Simulation summary

Within r2SCAN meta-GGA, monoclinic Hg2 Mn1 Pd5 (space group C2/m, No. 12) is found to have a largest local moment of 4.23 μB, a saturation magnetic polarisation J_s of 0.42 T, a Fermi-level spin polarization magnitude of 11 % and an energy change from FM to the most stable non-FM ordering of 14 meV per magnetic atom.
Ba7Ir2O13 (space group P-1) was studied in r2SCAN meta-GGA, where its density equals 6.62 g/cm^3 and its cohesive energy of the solid equals 5.25 eV per atom.
hexagonal Nd1 Pt1 Sb1 (space group P6_3mc, No. 186) was studied in r2SCAN meta-GGA, where its density equals 10.46 g/cm^3, its E_hull (compound itself excluded from the hull) equals 38 meV per atom and its density of states at the Fermi energy equals 0.25 per eV per atom.
Within r2SCAN meta-GGA, Mn2RhAg (space group P4/mmm) is found to have a density of 8.82 g/cm^3, an E_hull (compound itself excluded from the hull) of 18 meV per atom, a cohesive energy of the solid of 3.97 eV per atom and a density of states at the Fermi energy of 0.18 per eV per atom.
tetragonal Ag1 In5 Se4 Te4 (space group P-42m, No. 111) was studied in r²SCAN+rVV10, where its heat of formation equals -0.51 eV per atom.
Within r2SCAN meta-GGA, rhombohedral Bi3 O6 Y1 (space group R3, No. 146) is found to have a bulk modulus K of 62 GPa.
Within r2SCAN meta-GGA, tetragonal Cu3 In3 Ni2 Pd4 (space group I4/mmm, No. 139) is found to have a net spin moment of 0.00 μB/atom.
triclinic Ce1 O48 Po1 Sr23 Te7 (space group P1, No. 1) was studied in r²SCANh, where its net spin moment equals 0.00 μB/atom.
trigonal As1 O6 Sb1 Si1 (space group P312, No. 149) was studied in r²SCAN+D4, where its net spin moment equals 0.00 μB/atom.
Within r²SCAN+rVV10, a neutral bismuth vacancy (VBi) in tetragonal Au2 Bi1 La4 Sc1 (space group I4/mcm, No. 140) is found to have a total magnetic moment change ΔM upon vacancy formation of 0.47 μB.
trigonal K1 O3 Ti2 (space group P-3m1, No. 164) was studied in DFT (PBEsol), where its net spin moment equals 0.00 μB/atom.
Within r²SCAN+rVV10, the (010) surface of CsRbSc2O4 (space group Pc) is found to have a γ_surf of 0.81 J m⁻².
monoclinic Ge1 Lu7 Nb7 O32 W1 (space group P2, No. 3) was studied in r2SCAN meta-GGA, where its bulk modulus K equals 151 GPa.
Within r2SCAN meta-GGA, triclinic As2 Ge2 O7 (space group P-1, No. 2) is found to have a net spin moment of 0.00 μB/atom.
tetragonal Be2 Ir2 Zn1 (space group I4/mmm, No. 139) was studied in r2SCAN meta-GGA, where its volume per atom equals 11.4 Å³ per atom.
Within r²SCAN+rVV10, tetragonal Pb3 Sn1 Te4 (space group P4/mmm, No. 123) is found to have a density of 7.73 g/cm^3, an E_hull (compound itself excluded from the hull) of 5 meV per atom and a cohesive energy of the solid of 3.28 eV per atom.
orthorhombic Ag1 K2 Se4 V1 (space group Fddd, No. 70) was studied in r²SCAN+rVV10, where its heat of formation equals -0.95 eV per atom.
orthorhombic Ba2 F1 K1 O6 Pu2 (space group Cmc2_1, No. 36) was studied in HSE06 hybrid DFT, where its calculated energy gap equals 2.65 eV.
Within r2SCAN meta-GGA, the (11-20) rhombohedral O1 P2 Sr3 surface (space group R-3c, No. 167) is found to have a γ_surf of 0.64 J m⁻².
orthorhombic Ag2 O4 Zn1 (space group Fddd, No. 70) was studied in r2SCAN meta-GGA, where its net spin moment equals 0.00 μB/atom.
Y2Hf2O7 pyrochlore was studied in r²SCAN+rVV10, where its density equals 7.57 g/cm^3, its E_hull (compound itself excluded from the hull) equals 35 meV per atom and its cohesive energy of the solid equals 7.71 eV per atom.
trigonal Ag1 Al2 Na1 O4 (space group P-3m1, No. 164) was studied in r²SCAN+rVV10, where its net spin moment equals 0.00 μB/atom.
Within r2SCAN meta-GGA, monoclinic Pd2 Si1 Zn1 (space group P2_1/m, No. 11) is found to have a density of 8.54 g/cm^3, a cohesive energy of the solid of 4.04 eV per atom and a density of states at the Fermi energy of 0.33 per eV per atom.
Within r2SCAN meta-GGA, the (001) triclinic Al1 Cd4 In1 Mg12 Se18 Tl2 surface (space group P1, No. 1) (remark: may be polar) is found to have a γ_surf of 0.80 J m⁻².
Within RPBE, the (021) monoclinic Cu1 Ge8 Rh7 surface (space group Pm, No. 6) (slab: large) is found to have an adsorption energy of atomic hydrogen at the GGA-RPBE level of -0.18 eV, a RPBE adsorption energy of CO of -1.02 eV and a RPBE adsorption energy of H relative to that of CO of 0.84 eV.
tetragonal Ca3 Ru4 Si4 (space group I4/mmm, No. 139) was studied in r2SCAN meta-GGA, where its mean specific surface energy of the Wulff polyhedron equals 0.91 J m⁻², its surface area fraction of the dominant form on the equilibrium crystal shape equals 64 %, its ECS flatness equals 3.67, its elongation of the Wulff shape equals 1, its Wulff crystal sphericity equals 0.69 and its energy of formation for a particle 5 nanometres in size equals -0.566 eV per atom.
monoclinic Be1 S1 (space group Pc, No. 7) was studied in r2SCAN meta-GGA, where its heat of formation equals -1.14 eV per atom. Experimentally, Be1 S1 (sphalerite, F-43m) has a formation enthalpy of -56.1 kcal/mol, or -1.22 eV/atom (powder).
trigonal B9 La1 (space group P-3m1, No. 164) was studied in r²SCAN+rVV10, where its heat of formation equals -0.41 eV per atom.
tetragonal Al1 H1 O4 Sr3 (space group I4/mcm, No. 140) was studied in r2SCAN meta-GGA, where its calculated energy gap equals 5.19 eV.
Ba3BiO5 (space group P21) was studied in HSE06 hybrid DFT, where its calculated energy gap equals 1.30 eV.
trigonal Au3 La1 O6 (space group P-3m1, No. 164) was studied in r2SCAN meta-GGA, where its density equals 8.99 g/cm^3, its E_hull (compound itself excluded from the hull) equals 8 meV per atom and its cohesive energy of the solid equals 4.25 eV per atom.
hexagonal Na3 O7 Si2 Tm1 (space group P6_3, No. 173) was studied in r2SCAN meta-GGA, where its volume per atom equals 13.2 Å³ per atom.